Calculated properties

According to harmonic transition-state theory on rev-vdW-DF2, the MoSi2(10-11) surface reaction CNH2* → CNH* + H* (hexagonal crystal structure, Si-terminated slab) (remark: this method missed its lab check on barriers; the barrier may be too low, as DFT didn't follow the whole path) has a lg(k_fwd/s⁻¹) at 200 °C of 2.6, a lg(k_fwd/s⁻¹) at 300 °C of 4.3, a lg(k_fwd/s⁻¹) at 400 °C of 5.6 and a log10 of the reverse rate constant in s⁻¹ at 300 °C, per site at unit coverages of 1.6.